DFT results

According to r2SCAN+D3(BJ)-ATM, Nb2SnVS8 (space group Pmm2) has an E_f of -0.90 eV per atom.

At the PBEsol level, Co2ZnGa (space group I4/mmm) shows an E_f of -0.08 eV per atom.

According to LDA, LaAsO3 (space group R3m) (remark: doubtful: it relaxed to a cell whose proportions differ from the given one's by over 8%) has an E_f of -2.58 eV per atom.

According to PBEsol, LiSmCu2P2 (space group P-3m1) has an E_f of -0.80 eV per atom.

At the r2SCAN level, CrFe2ZnN (space group P4/mmm) (remark: doubtful) shows an E_f of -0.06 eV per atom.

At the MACE-MPA-0 (machine-learned potential) level, Ta3Mn8Mg (space group P3m1) shows an E_f of -0.17 eV per atom.

According to r2SCAN, CdLaPd2 (space group R-3m) has an E_f of -0.72 eV per atom.

At the r2SCAN level, V3Zn (space group Pm-3m) shows an E_f of 0.03 eV per atom.

According to PBEsol, Ca3MgSi6 (space group Pm) has an E_f of -0.12 eV per atom.

According to r2SCAN, Ti3NbFe2 (space group P4/mmm) has an E_f of -0.12 eV per atom.

According to MS-B86bl, ordered InP0.375Sb0.625 (space group Cm) (Cm order with 42% unlike pairs) (remark: doubtful: it includes the strain energy of another functional's geometry) has an E_f of -0.11 eV per atom.

According to r2SCAN, NbMo3S7Se (space group P3m1) (remark: doubtful: it includes the strain energy of another functional's geometry) has an E_f of -1.01 eV per atom.